Simulation summary

amorphous indium gallium zinc oxide with an atomic ratio of In:Ga:Zn = 1:3:6, O atom (bonded to 1 Ga and 2 Zn; 2.75 Å from the defect) at an O vacancy with one H 2.5 Å away (charge -1; as H on metal; the missing O was bonded to 1 Ga and 2 Zn; the metals nearest to the vacant site are Zn at 1.3 Å, Ga at 1.7 Å, Ga at 2.8 Å, Zn at 2.9 Å and Zn at 3.4 Å) by LAK on r2SCAN geometries (remark: such values missed their lab check; a learned potential made the glass; metals trap two of the electrons, and in HSE06 such forms are almost never as stable as charge +1) → ¹⁷O quadrupolar coupling constant C_Q 4.96 MHz